[HSE] cubic Ba2PtZrO6 in No. 225, Pt_Zr center: transition level above valence band (+1/0) = 0.35 eV, transition level below conduction band (+1/0) = 2.96 eV, transition level above valence band (0/-1) = 1.91 eV, transition level below conduction band (0/-1) = 1.40 eV, transition level above valence band (-1/-2) = 1.97 eV, transition level below conduction band (-1/-2) = 1.35 eV